HfHgGa2 (P4/mmm); GGA-PBEsol (remark: without LO-TO splitting); maximum zone-center phonon frequency (no LO-TO splitting) 189 cm-1
ordered Hf0.5Zr0.5AlN2 (R3m); N12; DOS near E_F (about ±0.2 eV) 0.120 states/eV per atom
BMn6Zr2 (Fm-3m); N12; DOS near E_F (about ±0.2 eV) 1.077 states/eV per atom; spin polarization near E_F -33.46 %; largest on-site spin moment 1.765 μB
Ga2Ir2La (P4/nmm); HSEsol; DOS near E_F (about ±0.2 eV) 0.340 states/eV per atom
W2AlInS8 (Cm); HSE; calculated E_g^dir 1.070 eV; 50th-percentile optical transition energy 2.990 eV
Bi2O6Te (Cmce); PBEsol+D3(BJ) (remark: doubtful: it includes the strain energy of another functional's geometry); heat of formation -1.31 eV per atom
GaMn6Sn (P4/mmm); GGA-PBEsol (remark: not the ground state; doubtful); heat of formation 0.07 eV per atom
F6MgV (C2/m), +2% biaxial strain in the (100) plane, other dimensions held; HISS; total magnetic moment per atom 0.12 μ_B/atom
Pb4Pd3 (C2/m); SCAN; DOS near E_F (about ±0.2 eV) 0.436 states/eV per atom
Ag2Al3CoMo2 (P4mm); HISS; calculated band gap 0.00 eV
rock salt TeY; HSE (remark: without LO-TO splitting); maximum zone-center phonon frequency (no LO-TO splitting) 174 cm-1
F4HLi5 (R-3m), +4.5% biaxial strain in the (0001) plane, other dimensions held; DFT-LDA; m_h* (harmonic average over directions) 1.534 m₀; E_strain 16.30 meV/atom; average of the two in-plane principal stresses (tension taken as positive) 6.898 GPa
Sc4TeSe5 (C2), +3.6% uniaxial strain along [100]; HSE; longest Te bond length in the first coordination shell 2.888 Å; strain averaged over the two transverse directions -1.112 %
Ru2Ta3 (R-3m); MS-B86bl; DOS near E_F (about ±0.2 eV) 0.944 states/eV per atom
Ca2F2O (P-3m1); r²SCAN; G_VRH 44.75 GPa; Young's modulus (Voigt–Reuss–Hill average) 115.9 GPa; elastic stiffness coefficient c11 160.6 GPa; elastic stiffness coefficient c12 80.91 GPa; elastic stiffness coefficient c13 65.80 GPa
MoNi2TaTi2 (P4mm); r²SCAN; heat of formation -0.23 eV per atom